{"formula": "substrate-free Hf₀.₅Zr₀.₅O₂ film 6 cation layers thick, cut parallel to the (100) plane of the non-polar Pbcn crystal", "case": "indexed on a 4.9 × 5.7 × 5.2 Å cell, Hf and Zr in alternate planes, with 1 × (O replaced by 2 F) on each face per 30 Å² cell", "xc": "r2SCAN+rVV10", "remark": "not checked against measurements", "mean bond length in cation layer 1 (counted from the surface, mean of both faces) [Å]": 2.040, "mean bond length in cation layer 2 (counted from the surface, mean of both faces) [Å]": 2.089, "mean bond length in cation layer 3 (counted from the surface, mean of both faces) [Å]": 2.089}